Calculated properties

crystal & space group & system & method & remark & result & measured \\
\hline
Al2O3 & Pbcn & (100) surface, 7.1 Å film & r2SCAN & - & calculated smallest direct gap 4.681 eV & bulk Al2O3 (corundum, R-3c): band gap 9.1 eV (300 K, normal-incidence specular reflectance) \\
H$_{2}$CdGeO$_{4}$ & Pm & neutral H vacancy (site 2 of 2), 32-atom cell & vdW-DF-cx & - & net spin moment of the cell 0.972 μB; largest spin moment on one atom 0.279 μB & - \\
Zn5Se4Te & R3m & - & PBEsol & doubtful: it includes the strain energy of another functional's geometry & formation energy -0.47 eV/atom & - \\
SnS & - & sheet & HSE06 & - & ionization energy 5.02 eV & - \\
fluorite-type LuH2 & Fm-3m & F substituting for H, 1 in 16 & r2SCAN & - & lattice constant a 5.037 Å; mean distance from the doped site to its 4 nearest neighbours 2.256 Å; change in volume per atom 2.041 % & - \\
lead (Pb) & - & (0001)-oriented film, about 12 Å thick, with Sn for the outermost Pb & PBE & - & work function 4.07 eV & - \\
HfO2 & Pca21 & (100) surface, 5.3 Å film & LDA & doubtful: it includes the strain energy of another functional's geometry & surface energy 1.69 J/m2 & - \\
ordered PdTe$_{0.5}$Se$_{0.5}$ & P$\bar{6}$m2 & - & PBEsol & - & density 8.941 g/cm³; mean distance to the nearest neighbour 2.698 Å; mean distance from Se to its 6 nearest neighbours 2.692 Å; mean distance from Te to its 6 nearest neighbours 2.717 Å & - \\
Rb$_{2}$SnBr$_{4}$Cl$_{2}$ & I4/mmm & - & PBEsol & - & volume 31.8 Å³/atom & - \\
ordered Zr$_{0.5}$Ti$_{0.5}$Si & Pmn2$_{1}$ & (100) slab, 5.6 Å film & r2SCAN & doubtful: it includes the strain energy of another functional's geometry & surface energy 1.89 J/m2 & - \\
VWN$_{2}$ & P$\bar{6}$m2 & substitutional Co on the vanadium site (site 1 of 2), 11.1% Co & PBEsol & - & density of states within about 0.4 eV of the Fermi level 0.445 states/eV per atom; spin polarisation near the Fermi level -7.15 %; net spin moment of the cell 2.168 μB; largest spin moment on one atom 1.476 μB & - \\
ordered Sn$_{0.5}$Ge$_{0.5}$Te & Cm & (010) slab, 8.6 Å film & PBEsol & - & electron affinity 4.06 eV & - \\
Mg$_{2}$SnBr$_{6}$ & - & neutral Sn antisite on the Mg site in a sheet, 27-atom cell & PBE & - & electron affinity 3.54 eV & - \\
HfTaC$_{2}$ & R$\bar{3}$m & neutral Ta antisite on the Hf site, 28-atom cell, from the pure elements & r2SCAN & - & formation energy 0.97 eV & - \\
InGa$_{3}$Al$_{2}$N$_{6}$ & R3 & neutral N vacancy (site 1 of 4), 24-atom cell, from the pure elements & PBE & doubtful: it includes the strain energy of another functional's geometry & formation energy 3.72 eV & - \\
HfSnGe4Si2O16 & Cm & - & PBE & - & calculated band gap 1.49 eV & - \\